oxidation of the Ge–Si bond in the SiGe cluster model Ge(OH)F₂-SiH₃ by H₂O₂ in aqueous solution, stepwise oxidation mechanism, 3 additional explicit waters, etchant concentration 1 mol/L; r2SCAN-D4/SMD//B3LYP-D4 (remark: this method missed its lab check; ωB97M-V's barriers for Ge and SiGe are far above those from measured etch rates); ΔG‡(25 °C, largest rise from reactants or any earlier minimum) 50.5 kJ mol⁻¹; log10 of the Eyring rate constant per bond (s⁻¹) at 25 °C and 1 M etchant 4.0
neutral aqueous hydrolysis of Ge(OH)–OGeOH (a cluster mimicking GeO) at the Ge–O bond, pure water, 3 explicit water molecules added, via the associative pathway; LC-ωPBE-D3(BJ)/SMD//B3LYP-D4 (remark: this method missed its lab check); ΔG‡(25 °C, largest rise from reactants or any earlier minimum) 30.0 kJ mol⁻¹; log10 of the per-bond transition state theory rate in s⁻¹ at 25 °C in pure H2O 7.5
Si–Ge oxidation by ClO⁻(aq) in SiGe modeled as the SiH₃-GeH₃ cluster, 3 addl. explicit H2O, 1 M etchant, alt. path (not lowest found), stepwise oxidation; r2SCAN-D4/SMD//B3LYP-D4 (remark: this method missed its lab check; the vibrations don't confirm a saddle; only the oxidant's O transfer was searched, and its Cl transfer may be much faster; ωB97M-V's barriers for Ge and SiGe are far above those from measured etch rates); ΔG‡(25 °C, largest rise from reactants or any earlier minimum) 40.0 kJ mol⁻¹
Si–N bond cleavage in Si(NH₂)₃-NH₂ (silicon nitride cluster model) via acid hydrolysis with aqueous H₃O⁺, no added explicit waters, c(etchant) = 1 mol dm⁻³, alternative associative mechanism, the lowest path found being another; ωB97M-V/C-PCM//B3LYP-D4 (remark: this method missed its lab check; with so few waters the barrier may be far off; ωB97M-V's Si-N barriers are far below those from measured etch rates); ΔG‡(25 °C, largest rise from reactants or any earlier minimum) 57.9 kJ mol⁻¹
oxidation of the Si–Ge bond in the SiGe cluster model SiH₂(GeH₃)-GeH₃ by H₂O₂ in aqueous solution, microsolvated with 1 extra H2O, 1 mol·L⁻¹ etchant, oxidation in a single step; LC-ωPBE-D3(BJ)/SMD//B3LYP-D4 (remark: this method missed its lab check; ωB97M-V's barriers for Ge and SiGe are far above those from measured etch rates); ΔG‡(25 °C, largest rise from reactants or any earlier minimum) 149.7 kJ mol⁻¹; log10 of the Eyring rate constant per bond (s⁻¹) at 25 °C and 1 M etchant -13.4
aqueous cleavage of the Sn-O bond of Sn(CH3)(OH)2-OSn(OH)2CH3 (a cluster model of a tin-oxo resist) by oxalic acid, 1 M etchant, 3 more waters treated explicitly, bond from the metal to the incoming group forms first; LC-ωPBE-D3(BJ)/SMD//B3LYP-D4 (remark: this method missed its lab check; the metal has fewer neighbors than in many solids, so may react far more easily than its film; the metal may hold too few waters; ωB97M-V's barriers on metals are below measured ones; forms with a further bridge, which can be much lower, were left out); ΔG‡(25 °C, largest rise from reactants or any earlier minimum) 33.3 kJ mol⁻¹; log10 of the Eyring rate constant per bond (s⁻¹) at 25 °C and 1 M etchant 7.0
oxidation of the Ge–Si bond in the SiGe cluster model GeH₂(SiH₃)-SiH₃ by Br₂ in aqueous solution, single-step oxidation in 1 M etchant, 3 extra water molecules treated explicitly; ωB97M-V/SMD//B3LYP-D4 (remark: this method missed its lab check; ωB97M-V's barriers for Ge and SiGe are far above those from measured etch rates); ΔG‡(25 °C, largest rise from reactants or any earlier minimum) 109.6 kJ mol⁻¹; log10 of the Eyring rate constant per bond (s⁻¹) at 25 °C and 1 M etchant -6.4; log_10 of the per-bond second-order Eyring rate constant (M⁻¹ s⁻¹) at 25 °C in the dilute limit -6.4
aqueous-phase Si–H bond breaking induced by NH₂O⁻ in the SiH₂(GeH₃)–H cluster representing SiGe, 3 additional explicit H₂O, etchant at 1 mol L⁻¹, associative reaction path; PBE0-D3(BJ)/SMD//B3LYP-D4 (remark: this method missed its lab check); ΔG‡(25 °C, largest rise from reactants or any earlier minimum) 69.0 kJ mol⁻¹; log10 of the Eyring rate constant per bond (s⁻¹) at 25 °C and 1 M etchant 0.7
the aqueous cleavage of the Si-O bond of SiF3-OSi(OH)3 (a cluster model of SiO2) by OH⁻, no further explicit waters, etchant at 1 mol/L, associative path; r2SCAN-D4/SMD//B3LYP-D4 (remark: this method missed its lab check; with so few waters the barrier may be far off); ΔG‡(25 °C, largest rise from reactants or any earlier minimum) 82.5 kJ mol⁻¹; log10 of the Eyring rate constant per bond (s⁻¹) at 25 °C and 1 M etchant -1.7
Si–N bond cleavage by F⁻ in the silicon nitride cluster model SiF₃-NHSiH₃ in aqueous solution, 4 additional explicit H₂O, etchant at 1 mol L⁻¹, associative reaction path; LC-ωPBE-D3(BJ)/SMD//B3LYP-D4 (remark: this method missed its lab check; ωB97M-V's Si-N barriers are far below those from measured etch rates); ΔG‡(25 °C, largest rise from reactants or any earlier minimum) 39.3 kJ mol⁻¹; log10 of the Eyring rate constant per bond (s⁻¹) at 25 °C and 1 M etchant 5.9
hydrolytic cleavage of the Si-O bond in aqueous Si(CH₃)(OH)₂-OSiH₃ (a cluster representing a low-k OSG dielectric), no further explicit waters, etchant at 1 mol/L, an alternative to the lowest path found, direct path with no adduct; r2SCAN-D4/SMD//B3LYP-D4 (remark: this method missed its lab check); ΔG‡(25 °C, largest rise from reactants or any earlier minimum) 143.9 kJ mol⁻¹
Si-Si bond cleavage in Si(SiH₃)F₂-SiH₃ (a cluster model of silicon) by F⁻ in aqueous solution, 2 additional explicit H₂O, etchant at 1 mol L⁻¹, alternative pathway (associative) rather than the lowest found; LC-ωPBE-D3(BJ)/SMD//B3LYP-D4 (remark: this method missed its lab check; rough, as a constrained structure stands in for a saddle); ΔG‡(25 °C, largest rise from reactants or any earlier minimum) 79.0 kJ mol⁻¹
the aqueous cleavage of the Si-O bond of SiF-O at a corner of the cage Si4O6, whose other corners bear H (a cluster model of SiO2) by water (helped by H3PO4), 3 further explicit waters, etchant at 1 mol/L, associative path; ωB97M-V/C-PCM//B3LYP-D4 (remark: this method missed its lab check); ΔG‡(25 °C, largest rise from reactants or any earlier minimum) 51.6 kJ mol⁻¹; log10 of the Eyring rate constant per bond (s⁻¹) at 25 °C and 1 M etchant 3.7
the aqueous cleavage of the Si-O bond of Si(OH)3-OSi(CH3)3 (a cluster model of a silylated oxide or low-k film) by HF2⁻, 3 further explicit waters, etchant at 1 mol/L, associative path; PBE0-D3(BJ)/SMD//B3LYP-D4 (remark: this method missed its lab check); ΔG‡(25 °C, largest rise from reactants or any earlier minimum) 90.8 kJ mol⁻¹; log10 of the Eyring rate constant per bond (s⁻¹) at 25 °C and 1 M etchant -3.1
OH⁻-mediated Ti–O bond scission in the TiO₂ model cluster Ti(OH)₃-OTi(OH)₃ in water, 4 more waters included explicitly, 1 mol dm⁻³ etchant, proceeds by hydrolysis; ωB97M-V/C-PCM//B3LYP-D4 (remark: this method missed its lab check; the metal has fewer neighbors than in many solids, so may react far more easily than its film; the metal may hold too few waters; ωB97M-V's barriers on metals are below measured ones; forms with a further bridge, which can be much lower, were left out); ΔG‡(25 °C, largest rise from reactants or any earlier minimum) 37.0 kJ mol⁻¹; log10 of the Eyring rate constant per bond (s⁻¹) at 25 °C and 1 M etchant 6.3
Si–O cleavage of Si(CH₃)₂(OH)–OSiH₃ by the HO₂⁻ anion in water, with the O–O bond of the anion intact, as a cluster model of low-k organosilicate, 3 additional explicit H₂O, etchant at 1 mol L⁻¹, associative reaction path; ωB97M-V/C-PCM//B3LYP-D4 (remark: this method missed its lab check); ΔG‡(25 °C, largest rise from reactants or any earlier minimum) 55.5 kJ mol⁻¹; log10 of the Eyring rate constant per bond (s⁻¹) at 25 °C and 1 M etchant 3.1